Q: What does GGA-PBE give for Se substituting for Cl in KZn2BO3Cl2 in R32 (1 in 8) (remark: doubtful: it includes the strain energy of another functional's geometry)?
A: The substitution energy is 2.98 eV.

Q: What does SevenNet-0 (machine-learned potential) give for Cl substituting for O in Ba2ZrTiO6 in Fm-3m (1 in 24)?
A: The substitution energy is 2.74 eV.

Q: What does GGA-PBEsol give for As substituting for Ge in Ru4GeSi3 in R3 (1 in 4)?
A: The substitution energy is 0.51 eV.

Q: What does PBE+D3(BJ) give for chlorine on the selenium site (Cl$_\text{Se}$) (site 2 of 4) in trigonal WSSe in #156 (substituted fraction x = 1/12)?
A: The substitution energy is 0.84 eV.

Task: estimate the PET-OMAD-S (machine-learned potential) result for Nb substituting for Mo (site 2 of 2) in MoN in P63/mmc (1 in 16).
Answer: substitution energy -1.36 eV

Q: What does GGA-PBEsol give for Si substituting for B in w-BN in P63mc (1 in 18) (remark: doubtful)?
A: The substitution energy is 5.71 eV.

Task: estimate the r2SCAN+rVV10 result for lead on the potassium site (Pb$_\text{K}$) in tetragonal potassium tetrafluoroaluminate (KAlF$_{4}$) in #119 (substituted fraction x = 1/8).
Answer: substitution energy 4.88 eV

Task: estimate the GGA-PBEsol result for gallium on the cobalt site (Ga$_\text{Co}$) in tetragonal CoNiAl$_{2}$ in #123 (substituted fraction x = 1/8).
Answer: substitution energy 1.77 eV

Q: What does GGA-PBE give for sulfur on the nitrogen site (S$_\text{N}$) (site 5 of 6) in trigonal GaAl$_{2}$N$_{3}$ in #156 (substituted fraction x = 1/24)?
A: The substitution energy is 3.59 eV.

Q: What does GGA-PBE give for tin on the silicon site (Sn$_\text{Si}$) in hexacelsian (barium aluminosilicate) in #147 (substituted fraction x = 1/6) (remark: doubtful: it includes the strain energy of another functional's geometry)?
A: The substitution energy is 5.27 eV.

Task: estimate the GGA-PBE result for Co substituting for In (next to 1 Ga and 3 Se) in In2Ga2SSe3 in P3m1 (1 in 8) (remark: doubtful: it includes the strain energy of another functional's geometry).
Answer: substitution energy 1.71 eV

Task: estimate the GGA-PBEsol result for bismuth on the niobium site (Bi$_\text{Nb}$) in cubic niobium pyrophosphate (NbP$_{2}$O$_{7}$) in #205 (substituted fraction x = 1/4).
Answer: substitution energy 1.57 eV

Task: estimate the LDA result for nickel on the silicon site (Ni$_\text{Si}$) in monoclinic Hf$_{2}$Zr$_{2}$Si$_{4}$Se$_{3}$S in #8 (substituted fraction x = 1/16) (remark: doubtful: it includes the strain energy of another functional's geometry).
Answer: substitution energy 1.47 eV

Q: What does MACE-MPA-0 (machine-learned potential) give for indium on the magnesium site (In$_\text{Mg}$) (next to 1 Se and 3 Te) in orthorhombic CdMg$_{3}$SeTe$_{3}$ in #25 (substituted fraction x = 1/12)?
A: The substitution energy is 1.75 eV.

Q: What does MACE-MPA-0+D3(BJ) (machine-learned potential) give for tellurium on the iodine site (Te$_\text{I}$) in tetragonal CdHgBr$_{2}$I$_{2}$ in #115 (substituted fraction x = 1/8)?
A: The substitution energy is 1.77 eV.

Q: What does rVV10 give for magnesium on the indium site (Mg$_\text{In}$) in rhombohedral InB$_{3}$P$_{2}$Sb$_{2}$ in #160 (substituted fraction x = 1/4) (remark: doubtful: it includes the strain energy of another functional's geometry)?
A: The substitution energy is -1.13 eV.

Q: What does GGA-PBEsol give for oxygen on the nitrogen site (O$_\text{N}$) in trigonal CrMo$_{3}$C$_{2}$N$_{2}$ in #164 (substituted fraction x = 1/8) (remark: doubtful)?
A: The substitution energy is -0.91 eV.

Task: estimate the GGA-PBE result for Si substituting for Sb in pyrite-type PtSb2 in Pa-3 (1 in 32).
Answer: substitution energy 0.41 eV

Q: What does PBE+D3 give for indium on the tin site (In$_\text{Sn}$) (site 1 of 3) in monoclinic Sn$_{3}$GeO$_{8}$ in #3 (substituted fraction x = 1/6) (remark: doubtful: it includes the strain energy of another functional's geometry)?
A: The substitution energy is 1.57 eV.

Task: estimate the SevenNet-0+D3(BJ) (machine-learned potential) result for N substituting for O in montroydite (HgO) in Pnma (1 in 16).
Answer: substitution energy 3.27 eV

Task: estimate the GGA-PBE result for germanium on the aluminum site (Ge$_\text{Al}$) in rhombohedral nickel monoaluminide (NiAl) in #166 (substituted fraction x = 1/16).
Answer: substitution energy 0.51 eV

Q: What does PET-OMat-S+D3(BJ) (machine-learned potential) give for B substituting for Si (site 2 of 2) in α-Si3N4 in P31c (1 in 12)?
A: The substitution energy is 2.15 eV.

Task: estimate the SevenNet-0 (machine-learned potential) result for boron on the carbon site (B$_\text{C}$) (site 2 of 2) in monoclinic Zr$_{5}$Al$_{2}$C$_{3}$ in #12 (substituted fraction x = 1/9).
Answer: substitution energy 0.94 eV

Task: estimate the SevenNet-l3i5+D3(BJ) (machine-learned potential) result for silver on the copper site (Ag$_\text{Cu}$) in chalcopyrite copper indium sulfide in #122 (substituted fraction x = 1/8).
Answer: substitution energy 0.38 eV

Q: What does PBE+D3(BJ) give for silicon on the antimony site (Si$_\text{Sb}$) (site 3 of 5) in trigonal BiSb$_{5}$Te$_{6}$ in #156 (substituted fraction x = 1/15) (remark: doubtful)?
A: The substitution energy is 0.84 eV.

Task: estimate the MACE-MPA-0+D3(BJ) (machine-learned potential) result for silicon on the gallium site (Si$_\text{Ga}$) in zinc-blende gallium nitride (substituted fraction x = 1/27).
Answer: substitution energy -1.28 eV

Task: estimate the GGA-PBEsol result for Ta substituting for Nb in YNbSi4 in C2 (1 in 5).
Answer: substitution energy 0.35 eV

Q: What does PW91 give for phosphorus on the tellurium site (P$_\text{Te}$) in rhombohedral PtTe in #166 (doped at 1 in 14, biaxially strained by +1% in the (0001) plane) (remark: doubtful: it includes the strain energy of another functional's geometry)?
A: The substitution energy is 0.00 eV.

Q: What does PET-MAD-S 1.6 (machine-learned potential) give for phosphorus on the sulfur site (P$_\text{S}$) in tetragonal Li$_{2}$Mg$_{3}$As$_{2}$S in #123 (substituted fraction x = 1/4)?
A: The substitution energy is 2.13 eV.

Task: estimate the rev-vdW-DF2 result for Al substituting for Ge (site 2 of 2) in Ge2Sb2Te5 in Cm (1 in 8) (remark: doubtful: it includes the strain energy of another functional's geometry).
Answer: substitution energy -0.45 eV

Q: What does r²SCAN give for gallium on the cadmium site (Ga$_\text{Cd}$) (site 4 of 4) in monoclinic MgCd$_{4}$Se$_{3}$Te$_{2}$ in #8 (substituted fraction x = 1/12) (remark: doubtful: it includes the strain energy of another functional's geometry)?
A: The substitution energy is 1.13 eV.

Q: What does LDA give for Cl substituting for N in rock-salt TiN in Fm-3m (1 in 16) (remark: doubtful: it includes the strain energy of another functional's geometry)?
A: The substitution energy is 4.30 eV.